DFT results

r²SCAN+U run on Ba3Ni2TaO9 [Cm] finished: enthalpy of formation = -2.5 eV atom⁻¹